Calculated properties

crystal, symmetry, theory, reflectance (450 nm) [%], reflectance (550 nm) [%], reflectance (633 nm) [%], reflectance (650 nm) [%]
ZnPtRuHf, "F-43m, no. 216", r²SCAN, 42, 44, 51, 54